Computed values

rhombohedral InGaO$_{3}$ (space group #167), on the lattice of InAlO3; DFT-PBE; calculated band gap E$_{g}$ 1.9 eV [measured: unstrained InGaO3 (β-Ga2O3 type, C2/m): band gap = 3.3 eV (approximate)]
tetragonal CoCuIn$_{2}$ (space group #123); DFT-PBEsol (remark: not the ground state); net magnetic moment μ 0.2 Bohr magnetons per atom